DFT results

[rev-vdW-DF2] Ti5Mo in P-1: density of states within about 0.4 eV of the Fermi level = 1.311 states/eV per atom
[HSE06] Cd4HgSTe4 in R3m, (11-20) surface, 6.8 Å film: electron affinity = 3.70 eV
[TPSS] Cs2HfBr2Cl3I in Fmm2 (remark: doubtful: it includes the strain energy of another functional's geometry): energy of mixing from Cs2HfBr5I and Cs2HfCl5I in the I4mm structure = 0.295 meV/atom
[r²SCAN] Nb2WMo in F-43m, neutral Nb vacancy (next to 4 Nb and 4 W), 32-atom cell: density of states within about 0.4 eV of the Fermi level = 0.713 states/eV per atom
[PBEsol] TiPt2 in Immm: lowest optical phonon at the zone centre (negative if imaginary) = 91.00 cm⁻¹
[r²SCAN] La3Ga4Cl in I4/mcm, Al_{Ga}, 1-in-16 replacement: substitution energy = 0.41 eV
[PBEsol] Ga2AlBAs4 in R3m, (11-20) surface plane, thickness t = 7.7 Å: surface energy = 0.58 J/m2
[evGW@r2SCAN] PbBrI in R-3m, Pb_{i}^{0}, 24-atom supercell (remark: doubtful): calculated widest gap near the Fermi level = 1.760 eV
[TM] SrAgSi in I-4m2: density of states within about 0.4 eV of the Fermi level = 0.551 states/eV per atom
[r²SCAN] In2AlGa2P3S3 in Pmm2: hole mass (harmonic mean over directions) = 0.999 m_e, shear modulus (Hill average) = 27.90 GPa, Young's modulus (Hill average) = 71.18 GPa, energy of mixing from In2Ga3P3S3 and In2Al3P3S3 in the Pmm2 structure = 11.06 meV/atom, Poisson's ratio (Hill average) = 0.276, longitudinal speed of sound in a polycrystal = 4.867 km/s
[vdW-DF-cx] K3Ta2NbO9 in Cmmm: calculated widest gap near the Fermi level = 1.889 eV, calculated gap between filled and empty levels = 1.889 eV
[HSE06] hafnium pentatelluride (HfTe5) in Cmcm, W_{Hf}, 1-in-6 replacement (remark: doubtful: it includes the strain energy of another functional's geometry): substitution energy = 4.01 eV
[OFR2] Rh8CoNi in P2/m (remark: doubtful: it includes the strain energy of another functional's geometry): formation energy = 0.03 eV/atom
[PBEsol] YGe3 in Cmcm, (1 0 0) surface plane, thickness t = 8.0 Å: surface energy = 1.27 J/m2
[DD-RSH-CAM] K2NaRhH6 in P-3m1, Ca_{K}, 1-in-12 replacement (remark: doubtful: the k-mesh, or the interpolation on it, may be too coarse): calculated widest gap near the Fermi level = 4.600 eV, calculated gap between filled and empty levels = 0.773 eV, net spin moment of the cell = 1 μB, largest spin moment on one atom = 0.046 μB
[r²SCAN] CrPt9Ga2 in P4/mmm, Si substituting for Ga, 1 in 8: lattice constant a = 3.901 Å, lattice constant c = 11.76 Å, mean distance from the doped site to its 12 nearest neighbours = 2.769 Å, change in volume per atom = 0.160 %